formula  case  theory  remark  result
bare GaN(10-10)  recoil ejection of N from the surface, kick along the outward normal to the N atom, which has 4 N-Ga bonds to the surface and lies 0.91 Å below the highest atom, 0.99 nm² cell at 0 K  r2SCAN molecular dynamics  not checked against measurements  outward kinetic energy of escaped nitrogen (estimated, 9.16 eV recoil) 0.11 eV; outward kinetic energy of escaped nitrogen (estimated, 11.72 eV recoil) 3.08 eV
(110) surface of molybdenum, initially bare, with 4.8 nitrogen atoms added per square nanometer  recoil ejection of N from the surface, momentum imparted along the outward normal to the topmost atom, N, held to the surface by 3 N-Mo bonds, 0.84 nm² surface cell at 0 K  r2SCAN molecular dynamics  not checked against measurements  outward kinetic energy of escaped nitrogen (estimated, 7.613 eV recoil) 0.13 eV; outward kinetic energy of escaped nitrogen (estimated, 10.32 eV recoil) 3.01 eV